Compound	Space group	Case	Functional	Remark	Result
monoclinic Rh₁₅Ir₂Pt₁₉	No. 8	two dopants in close proximity	r2SCAN+SOC	doubtful: it includes the strain energy of another functional's geometry	interaction energy of the pair (negative for attraction) -0.095 eV
tetragonal Ta₅W₄Pd	No. 123	(101) slab, thickness t = 12.7 Å	SG4	-	theoretical band gap 0.00 eV